Calculated properties

The reaction Mn(EtCp)2 → Mn(EtCp)* + EtCp* (Mn(EtCp)2 = bis(ethylcyclopentadienyl)manganese) on bare Ru(0001) slab (simulation cell cross-section 1.01 nm²) was studied in optB88-vdW//r²SCAN+rVV10 (remark: not checked against measurements; the gas's spin state is unsure), where its reaction energy to the adsorbed products, relative to the separated reactants equals -5.06 eV.

Within optB88-vdW//r²SCAN+rVV10, the reaction Ru(PhEt)* + H2 → Ru(PhEt)(H2) (which leaves the surface, with the co-reactant's H-H bond parted) on amorphous Si3N4 with 4.3 NH2 and 4.3 NH per nm², carrying the product of Ru(PhEt)(Et-chd) → Ru(PhEt)* + Et-chd (1.16 nm² cell) (remark: not checked against measurements; its edge-sharing tetrahedra may be unusually reactive; one patch of a glass that a learned potential made; the precursor's own reaction is doubtful; the reference surface relaxed to a lower form; the slab has a lower form; the surface rearranged as it relaxed) is found to have a reaction energy to the adsorbed products, relative to the separated reactants of -0.34 eV.

The reaction RuCp2 → Ru(C5H5)* + C5H5* (opening one of the surface's Si-Si bonds; RuCp2 = bis(cyclopentadienyl)ruthenium) on Si(100) (2×1) reconstructed surface with every dimer atom capped by one Cl (simulation cell cross-section 1.18 nm²) was studied in rev-vdW-DF2//r²SCAN+rVV10 (remark: not checked against measurements), where its reaction energy to the adsorbed products, relative to the separated reactants equals 2.82 eV.

The reaction C4H9S* + H2 → BuSH + H* at a full inhibitor layer of butanethiol (bound by BuSH + OH* → C4H9S* + H2O; 5.7 per nm²) on OH-terminated wz-CoO(0001), 5.7 bridge-bonded OH per nm², a model for cobalt's native oxide (simulation cell cross-section 1.40 nm²) was studied in r²SCAN+rVV10 (remark: this method missed its lab check on layers' densities and losses; the reference surface relaxed to a lower form; the surface rearranged as it relaxed), where its ΔE<sub>r</sub> for non-interacting reactants going to non-interacting products equals 1.83 eV.

The reaction C5H9O2* + H2 → tBuCOOH + H* at a full inhibitor layer of pivalic acid (bound by tBuCOOH → C5H9O2* + ½ H2; 3.9 per nm²) on bare TiN(100) slab (simulation cell cross-section 1.78 nm²) was studied in rev-vdW-DF2//r²SCAN+rVV10 (remark: r2SCAN+rVV10 missed its lab check on layers' densities and losses; the reference surface relaxed to a lower form), where its reaction energy to the adsorbed products, relative to the separated reactants equals 1.66 eV, its ΔE<sub>r</sub> for non-interacting reactants going to non-interacting products equals 1.97 eV and its reaction energy for desorption of the gaseous product equals 0.31 eV.

Within rev-vdW-DF2//r²SCAN+rVV10, the reaction HfCl4 → HfCl3* + Cl* at a full inhibitor layer of CF3C2H4SH (bound by CF3C2H4SH → C3H4SF3* + ½ H2; 6.1 per nm²) on bare Cu(111) slab (simulation cell cross-section 1.48 nm²) (remark: not checked against measurements; a surface atom is drawn up, over an unknown barrier) is found to have a reaction energy to the adsorbed products, relative to the separated reactants of 2.75 eV.

The reaction O-H* + SiH2I2 → O-SiHI2* + H2 at a full inhibitor layer of (dimethylamino)trimethylsilane (bound by SiMe3(NMe2) + H* → SiC3H9* + C2H7N; 2.8 per nm²), less one molecule per cell, on amorphous SiO2 with 4.1 OH per nm² (1.45 nm² cell) was studied in ωB97M-V//r²SCAN+rVV10 (remark: not checked against measurements; one patch of a glass that a learned potential made; the slab has a lower form), where its reaction energy to the adsorbed products, relative to the separated reactants equals -0.89 eV and its ΔE<sub>r</sub> for non-interacting reactants going to non-interacting products equals -0.78 eV.

Within optB88-vdW//r²SCAN+rVV10, the reaction O-H* + Hf(NMe2)4 → O-Hf(NMe2)3* + HNMe2 (Hf(NMe2)4 = tetrakis(dimethylamido)hafnium) at a full inhibitor layer of 1,2-ethanedithiol (bound by ethanedithiol + OH* → C2H5S2* + H2O; 3.3 per nm²), less one molecule per cell, on a-HfO<sub>2</sub> with an OH site density of 6.7 sites/nm² (simulation cell cross-section 1.19 nm²) (remark: not checked against measurements; one patch of a glass that a learned potential made) is found to have a reaction energy to the adsorbed products, relative to the separated reactants of -1.76 eV and a ΔE<sub>r</sub> for non-interacting reactants going to non-interacting products of -1.61 eV.

The reaction Ru(EtCp)* + H2 → RuH* + EtCpH on amorphous MoO3 with 4.1 OH per nm² (a model of molybdenum's native oxide), carrying the product of O-H* + Ru(EtCp)(NC4H4) → O-Ru(EtCp)* + pyrrole (simulation cell cross-section 1.46 nm²) was studied in rev-vdW-DF2//r²SCAN+rVV10 (remark: not checked against measurements; its electronic state is in doubt; one patch of a glass that a learned potential made; the precursor's own reaction is doubtful), where its ΔE<sub>r</sub> for non-interacting reactants going to non-interacting products equals 2.54 eV.

Within optB88-vdW//r²SCAN+rVV10, the reaction MoO2(acac)* + H2 → (MoO2(acac)·H2)* (with its H-H bond parted) on hydroxylated monoclinic ZrO2(-111), with 4.5 bridging OH per nm², carrying the product of O-H* + MoO2(acac)2 → O-MoO2(acac)* + Hacac (simulation cell cross-section 1.33 nm²) (remark: not checked against measurements; its electronic state is in doubt) is found to have a reaction energy to the adsorbed products, relative to the separated reactants of 0.23 eV.

The reaction [C4H10O3P]* + HfCl4 → Cl* + [C4H10O3P]HfCl3* at a full inhibitor layer of butylphosphonic acid (bound by BuPO3H2 → PC4H10O3* + ½ H2; 5.4 per nm²) on bare Co(0001) slab (simulation cell cross-section 1.47 nm²) was studied in rev-vdW-DF2//r²SCAN+rVV10 (remark: not checked against measurements), where its reaction energy to the adsorbed products, relative to the separated reactants equals 1.27 eV.

Within optB88-vdW//r²SCAN+rVV10, the reaction MoO2(acac)2 → MoO2(acac)* + acac* (MoO2(acac)2 = bis(acetylacetonato)dioxomolybdenum) on bare Pt(111) slab (simulation cell cross-section 1.67 nm²) (remark: not checked against measurements; a structure isn't fully relaxed; its electronic state is in doubt) is found to have a reaction energy to the adsorbed products, relative to the separated reactants of -1.55 eV.

The reaction [C6H5S]* + HfCl4 → Cl* + [C6H5S]HfCl3* at a full inhibitor layer of benzenethiol (bound by PhSH → C6H5S* + ½ H2; 2.0 per nm²), less one molecule per cell, on bare W(110) slab (simulation cell cross-section 1.48 nm²) was studied in r²SCAN+rVV10 (remark: not checked against measurements), where its reaction energy to the adsorbed products, relative to the separated reactants equals -2.39 eV.

The reaction O-H* + SiMe2(NMe2)2 → O-SiMe2(NMe2)* + HNMe2 (SiMe2(NMe2)2 = bis(dimethylamino)dimethylsilane) on amorphous Al2O3 with 7.2 OH per nm² (1.11 nm² cell) was studied in r²SCAN+rVV10 (remark: not checked against measurements; one patch of a glass that a learned potential made; the slab has a lower form), where its reaction energy to the adsorbed products, relative to the separated reactants equals -1.60 eV and its reaction energy for desorption of the gaseous product equals 0.49 eV.